[derived from harmonic phonons (r²SCAN+U, with PBEsol+U's Born charges)] MnCdMg₁₄O₁₆ (P4/mmm, no. 123): harmonic volumetric phonon heat capacity ρc_v at 298 K calculated with r²SCAN+U = 3.25 MJ/(m³·K)